Calculated properties

[r²SCAN+rVV10] initially clean Cu2O(111) with 4.8 adsorbed HBr molecules per nm², surface unit cell of 1.24 nm² (remark: a rebuilt layer, which a real surface needn't reach): highest occupied level of the slab's upper half (relative to vacuum) = -5.84 eV, lowest unoccupied level of the slab's upper half (relative to vacuum) = -4.81 eV
[HSE06//r²SCAN+rVV10] a rearranged form of amorphous SiO2 with free OH, after adsorbing 2.8 HCl per nm², 1.45 nm² cell (remark: a rebuilt layer, which a real surface needn't reach; one patch of a glass that a learned potential made): highest occupied level of the slab's upper half (relative to vacuum) = -9.34 eV, lowest unoccupied level of the slab's upper half (relative to vacuum) = -1.60 eV